First-principles data

- AlNbO4 in #216, P-on-O substitution (P_O), sublattice concentration 1/16: LAK calculated occupied-unoccupied gap 1.795 eV
- Ga6NP5 in #156, neutral Ga-site vacancy (V_Ga) (site 3 of 6), periodic cell with 48 atoms: HSEsol (remark: doubtful: the moment doesn't fit the electron count, so bands are partly filled on this k-mesh) calculated occupied-unoccupied gap 0.000 eV, total spin magnetic moment of the cell 1.5 Bohr magnetons, max. atomic spin moment m_s 0.316 Bohr magnetons
- ordered CdSe0.4Te0.6 in #8, Sb-on-Se substitution (Sb_Se), sublattice concentration 1/6: LDA calculated occupied-unoccupied gap 0.000 eV
- CuInCl4 in #82: HSE06 calculated occupied-unoccupied gap 2.929 eV
- RbICl in #2, Ca-on-Rb substitution (Ca_Rb), sublattice concentration 1/10: DD-r2SCANH calculated occupied-unoccupied gap 3.067 eV, total spin magnetic moment of the cell 1 Bohr magnetons, max. atomic spin moment m_s 0.393 Bohr magnetons
- In2AlP3 in Pm, neutral P-on-Al antisite (site 2 of 2), 24-atom cell: TM calculated occupied-unoccupied gap 0.000 eV
- chalcopyrite CuAlS2, Ge-on-Al substitution (Ge_Al), sublattice concentration 1/8: PBEsol+U calculated occupied-unoccupied gap 0.000 eV
- In5Ga2As7 in R3m, neutral In vacancy (site 2 of 5), 42-atom cell: optB88-vdW (remark: doubtful: the moment doesn't fit the electron count, so bands are partly filled on this k-mesh) calculated occupied-unoccupied gap 0.000 eV
- CaGa4O7 in #15, Hg-on-Ga substitution (Hg_Ga) (site 2 of 2), sublattice concentration 1/8: M06-2X calculated occupied-unoccupied gap 4.521 eV, total spin magnetic moment of the cell 1 Bohr magnetons, max. atomic spin moment m_s 0.655 Bohr magnetons
- In2Al2As3Sb in #38: SG4 calculated occupied-unoccupied gap 0.091 eV
- TiPdSi in Pnma, Ge substituting for Si, 1 in 8: HSE06 calculated occupied-unoccupied gap 0.000 eV
- In3Ga3N2As4 in #8: r2SCANh (remark: doubtful) calculated occupied-unoccupied gap 0.185 eV
- Hf2Zr2SSe7 in #156, neutral S-site vacancy (V_S), periodic cell with 48 atoms: r2SCANh (remark: doubtful: the moment doesn't fit the electron count, so bands are partly filled on this k-mesh) calculated occupied-unoccupied gap 0.000 eV, total spin magnetic moment of the cell 1.5 Bohr magnetons, max. atomic spin moment m_s 0.169 Bohr magnetons
- Sn2Si5 in #12, neutral Si-site vacancy (V_Si) (site 2 of 5), periodic cell with 42 atoms: LDA calculated occupied-unoccupied gap 0.000 eV
- Cd3ZnO4 in Cmmm: r2SCAN+D3(BJ)-ATM calculated occupied-unoccupied gap 0.107 eV
- ordered SnS0.5Se0.5 in #160: r2SCAN+rVV10 calculated occupied-unoccupied gap 0.022 eV